We ran DFT-r2SCAN on ordered PbS₀.₂₅Se₀.₇₅ [P4/mmm] and found that its volume per atom is 28.8 Å^3/atom.